r2SCAN run on NbC [Fm-3m], Au diffusing interstitially finished: Bader charge of Au (in the lowest state) = -0.88 e, magnetic moment of Au (in the lowest state) = 0 μB, relaxation volume (in the lowest state) = 23.3 Å³, shortest Au-C distance (in the lowest state) = 2.20 Å, shortest Au-Nb distance (in the lowest state) = 2.50 Å
r2SCAN run on ZrSi2 [Cmcm], Au migration by the vacancy mechanism, on Zr's site, paired with a vacancy of Zr, axes c < a < b finished: Bader charge of Au (at the transition state) = -1.35 e, magnetic moment of Au (at the transition state) = 0 μB, relaxation volume (at the transition state) = 9.7 Å³, shortest Au-Si distance (at the transition state) = 2.34 Å, shortest Au-Zr distance (at the transition state) = 2.88 Å
r2SCAN run on an extra Au atom in amorphous Ni60Nb40, relaxed from the largest voids, mean over sites (remark: a learned potential made the glass) finished: Bader charge of Au (at the easiest hop's saddle) = -0.97 e, Bader volume of Au (at the easiest hop's saddle) = 19.6 Å³, magnetic moment of Au (at the easiest hop's saddle) = 0 μB, distance from Au to its nearest atom (at the easiest hop's saddle) = 2.45 Å